Computed values

With r2SCAN with the gap of HSE06, with independent particles, we obtain for Zn2GeO4 [R-3] a k (film, λ = 532 nm) of 0.00 and a n (film, λ = 532 nm) of 1.78.
With r2SCAN with the gap of HSE06, with independent particles, we obtain for Zn2LiRbO3 [P42/mnm, #136] a k (film, λ = 532 nm) of 0.00 and a n (film, λ = 532 nm) of 1.87.